Calculated properties

AuCuGa$_2$Te$_2$Se$_2$ in C2, #5
functional: r2SCAN+SOC
enthalpy of mixing ΔH$_{mix}$ from the I$\bar{4}$2m end members AuCuGa$_2$Te$_4$ and AuCuGa$_2$Se$_4$: 11.16 meV/atom